{"formula": "CoNi3Cu4", "sg": "R3m", "case": "(11-20) surface, 6.2 Å film", "xc": "r2SCAN+rVV10", "magnetic moment per atom [Bohr magnetons per atom]": 0.5}
{"formula": "HfZrN", "sg": "P3m1", "case": "(11-20) surface, 11.3 Å film", "xc": "DFT (PBEsol)", "surface energy [J m-2]": 2.3}
{"formula": "MoW5S3Te9", "sg": "Cm, monoclinic", "case": "far pair", "xc": "B3LYP", "remark": "doubtful: it includes the strain energy of another functional's geometry", "pair interaction energy (negative = attractive) [eV]": -0.003}
{"formula": "ZrS2", "case": "vanadium on the Zr site in a sheet, 25% V", "xc": "DFT (LDA)", "calculated electronic gap between occupied and empty levels [eV]": 0.000}
{"formula": "AuBiOS", "sg": "Cmme", "case": "Sn substituting for Bi, 1 in 8", "xc": "hybrid DFT (HSE06)", "density of states N(E) averaged over approximately EF ± 0.4 eV [states/eV per atom]": 0.108}
{"formula": "WInO4", "sg": "Cmmm, orthorhombic", "case": "(010) facet, 7.0 Å film", "xc": "DFT (r2SCAN)", "surface energy [J m-2]": 0.8}
{"formula": "Rb2TlBr3", "sg": "Immm", "case": "(001) surface, 14.3 Å film", "xc": "hybrid DFT (HSE06)", "calculated band-gap energy [eV]": 4.4}
{"formula": "HfZrSe3Te", "sg": "Pm", "case": "neutral Te vacancy (next to 2 Hf and 1 Zr), 24-atom cell", "xc": "HSE06+D3(BJ)", "remark": "doubtful: the moment doesn't fit the electron count, so bands are partly filled on this k-mesh", "calculated max. energy gap near EF [eV]": 0.254, "calculated electronic gap between occupied and empty levels [eV]": 0.000, "net magnetic moment of the simulation cell (spin only) [μ_B]": 1.5, "maximum spin magnetic moment on a single atom [μ_B]": 0.254}
{"formula": "Sr5Sn2", "case": "(001) thin film, about 8 Å thick, with In for the outermost Sn", "xc": "DFT (LDA)", "workfunction [eV]": 2.1}
{"formula": "WMoC", "sg": "P-3m1, trigonal", "case": "(10-10) facet, 5.3 Å film", "xc": "DFT (r2SCAN)", "nearest-neighbor distance averaged over all atoms [Å]": 2.072, "extent of the slab's atomic coordinates along the surface normal [Å]": 3.740, "shortest interatomic contact [Å]": 2.028}
{"formula": "HfNb3V2N6", "sg": "P3m1", "case": "neutral V vacancy (site 1 of 2), 48-atom cell", "xc": "HSE12s", "density of states N(E) averaged over approximately EF ± 0.4 eV [states/eV per atom]": 0.274}
{"formula": "Fe5CoGe6", "sg": "P2/m", "xc": "BEEF-vdW", "density of states N(E) averaged over approximately EF ± 0.4 eV [states/eV per atom]": 0.769, "spin polarization near the Fermi level [%]": -39.79}
{"formula": "Fe2Co7Al3", "sg": "Immm, orthorhombic", "xc": "DFT (PBEsol)", "magnetic moment per atom [Bohr magnetons per atom]": 1.1}
{"formula": "K2AlF6", "case": "(10-10) thin film, about 10 Å thick (on the ordered crystal's own axes)", "xc": "WC", "remark": "doubtful", "workfunction [eV]": 7.3}
{"formula": "Ta5Sn", "sg": "Cmmm", "xc": "rev-vdW-DF2", "density of states N(E) averaged over approximately EF ± 0.2 eV [states/eV per atom]": 0.741}
{"formula": "Cu2AlTeSe2", "sg": "Cmc21, orthorhombic", "case": "(100) facet, 5.9 Å film", "xc": "DFT (r2SCAN)", "nearest-neighbor distance averaged over all atoms [Å]": 2.359, "extent of the slab's atomic coordinates along the surface normal [Å]": 4.230, "shortest interatomic contact [Å]": 2.311}
{"formula": "NiCuZnAl", "sg": "P4mm, tetragonal", "case": "(110) facet, 8.2 Å film", "xc": "DFT (PBEsol)", "density of states N(E) averaged over approximately EF ± 0.2 eV [states/eV per atom]": 0.399}
{"formula": "SrCuTaS4", "sg": "P21/m", "case": "(100) surface, 11.1 Å film", "xc": "hybrid DFT (HSE06)", "electron affinity χ [eV]": 5.0}
{"formula": "K3InBr4", "sg": "I4/mmm, tetragonal", "xc": "HSE03", "conduction-band effective mass [m₀]": 0.43}
{"formula": "Sn3GeSe4S4", "sg": "P1", "xc": "TM", "hole conductivity effective mass (directional harmonic mean) [m₀]": 0.582}
{"formula": "IrRh", "sg": "R-3m", "case": "neutral C interstitial, 32-atom cell, Rh-rich", "xc": "DFT (PBEsol)", "remark": "doubtful", "defect formation energy [eV]": 1.6}
{"formula": "YF3", "sg": "P-3c1", "case": "(0001) surface, 10.4 Å film", "xc": "r2SCAN+SOC", "electron affinity χ [eV]": 1.1}
{"formula": "Sb2SeTe2", "case": "Te_Sb⁰ defect (next to 2 Se and 4 Te) in a sheet, 20-atom cell", "xc": "mTASK", "remark": "doubtful", "workfunction [eV]": 4.3}
{"formula": "RbK3Au2P2", "sg": "Pm, monoclinic", "case": "Au_K⁰ defect (site 3 of 3), 32-atom cell, from the pure elements", "xc": "DFT (PBEsol)", "defect formation energy [eV]": 1.2}
{"formula": "V2MoAu", "sg": "P4/mmm, tetragonal", "case": "(110) facet, 11.0 Å film", "xc": "r2SCAN+D3(BJ)+SOC", "density of states N(E) averaged over approximately EF ± 0.2 eV [states/eV per atom]": 1.037}
{"formula": "ThPt2B2C", "sg": "I4/mmm", "case": "(100) surface, 3.8 Å film", "xc": "DFT (r2SCAN)", "density of states N(E) averaged over approximately EF ± 0.2 eV [states/eV per atom]": 0.438}
{"formula": "RbVCl6", "sg": "C2/m, monoclinic", "xc": "TM", "conduction-band effective mass [m₀]": 2.20}
{"formula": "Ba3In2O5Se", "sg": "P4/mmm, tetragonal", "case": "Cu_i⁰ defect, 33-atom cell", "xc": "DFT (PBEsol)", "largest displacement of a host atom [Å]": 0.638}
{"formula": "delafossite LaCuO2", "sg": "R-3m", "case": "H substituting for O, 1 in 16", "xc": "DFT (r2SCAN)", "remark": "doubtful", "net magnetic moment of the simulation cell (spin only) [μ_B]": 0.361, "maximum spin magnetic moment on a single atom [μ_B]": 0.011}
{"formula": "HfCuAl2", "sg": "P4/mmm, tetragonal", "xc": "DFT (r2SCAN)", "density of states N(E) averaged over approximately EF ± 0.4 eV [states/eV per atom]": 0.347}
{"formula": "BeCN2", "sg": "I-42d, tetragonal", "case": "B_Be defect, 1 in 12", "xc": "DFT (PBEsol)", "ΔE_sub [eV]": 3.4}
{"formula": "Pd3Se4", "sg": "C2/m, monoclinic", "case": "(110) facet, 10.9 Å film", "xc": "rMS-RPBEl", "density of states N(E) averaged over approximately EF ± 0.2 eV [states/eV per atom]": 0.431}